DFT results

1. Al₂InP₂As in P3m1, trigonal: LDA incompressibility 77 GPa